Simulation summary

Q: What does r²SCAN+rVV10 give for CdCl2 (space group Ibam)?
A: The computed bandgap energy is 3.6 eV.
Experimentally, CdCl2 (phase not stated) has a band gap of 6.7 eV (35 K, approximate, onset of interband transition above exciton peak, reflectance).